First-principles data

| Crystal | Symmetry | System | Theory | Remark | Result |
|---|---|---|---|---|---|
| MgNi₇ | Fm3̄m | -0.5% isotropic strain within the (001) plane | PBEsol+DMFT | - | largest lasting moment of a d shell in the paramagnet 0.261 μB; largest instantaneous moment of a d shell 1.028 μB; mass enhancement of the quasiparticles 2.124 |
| Al₃Co₂Fe₇ | C2/m | - | DFT (LDA) | doubtful: it includes the strain energy of another functional's geometry | formation energy -0.27 eV per atom |